tetragonal CaVC [P4/nmm]
functional: DFT (r2SCAN)
mass density: 3.28 g cm⁻³
signed distance to the hull of all other phases (positive above): 195 meV atom⁻¹
crystal binding energy relative to isolated atoms: 5.02 eV atom⁻¹
total DOS at the Fermi energy: 0.45 per eV per atom

hexagonal Ta₂Mn₃Si [P6₃/mmc]
functional: DFT (r2SCAN)
mass density: 11.39 g cm⁻³
crystal binding energy relative to isolated atoms: 5.39 eV atom⁻¹
total DOS at the Fermi energy: 0.735 per eV per atom

cubic Gd₂MgO₄ [Fd-3m]
functional: DFT (r2SCAN)
mass density: 6.40 g cm⁻³
signed distance to the hull of all other phases (positive above): 227 meV atom⁻¹
crystal binding energy relative to isolated atoms: 6.30 eV atom⁻¹

Sc2Sn3N4 [P3m1]
functional: r2SCAN+rVV10
mass density: 5.23 g cm⁻³
signed distance to the hull of all other phases (positive above): 65 meV atom⁻¹
crystal binding energy relative to isolated atoms: 5.17 eV atom⁻¹
total DOS at the Fermi energy: 0.18 per eV per atom

monoclinic Bi₂RuO₇ [C2/c]
functional: r2SCAN+rVV10
mass density: 6.54 g cm⁻³
signed distance to the hull of all other phases (positive above): 177 meV atom⁻¹
crystal binding energy relative to isolated atoms: 4.11 eV atom⁻¹

tetragonal AgCuPdO₂ [I4/mmm]
functional: DFT (r2SCAN)
mass density: 8.32 g cm⁻³
signed distance to the hull of all other phases (positive above): 251 meV atom⁻¹
crystal binding energy relative to isolated atoms: 3.63 eV atom⁻¹
total DOS at the Fermi energy: 0.48 per eV per atom

monoclinic Bi₃GaTe₆ [C2/m]
functional: r2SCAN+rVV10
mass density: 6.93 g cm⁻³
signed distance to the hull of all other phases (positive above): 43 meV atom⁻¹
crystal binding energy relative to isolated atoms: 2.82 eV atom⁻¹

HfV2O5 [Cc]
functional: r2SCAN+U
mass density: 6.96 g cm⁻³
signed distance to the hull of all other phases (positive above): 32 meV atom⁻¹

cubic Pm₃TlC [Pm-3m]
functional: r2SCAN+rVV10
mass density: 8.36 g cm⁻³
signed distance to the hull of all other phases (positive above): -87 meV atom⁻¹
total DOS at the Fermi energy: 0.25 per eV per atom

Fe2W2O9 [Cmc21]
functional: r2SCAN+U
mass density: 5.56 g cm⁻³
signed distance to the hull of all other phases (positive above): 75 meV atom⁻¹

hexagonal Y₂O₃ [P6₁22]
functional: DFT (r2SCAN)
mass density: 3.67 g cm⁻³
crystal binding energy relative to isolated atoms: 6.89 eV atom⁻¹
experiment: Y2O3 (cubic, Ia-3): density 5 g/cm³ (theoretical density, X-ray and pycnometer), cohesive energy 7.2726 eV per atom (0 K)

alpha-Mg₃Bi₂ [P-3m1]
functional: r2SCAN+rVV10
mass density: 5.91 g cm⁻³
crystal binding energy relative to isolated atoms: 2.42 eV atom⁻¹
experiment: density 5.94 g/cm³ (hexagonal)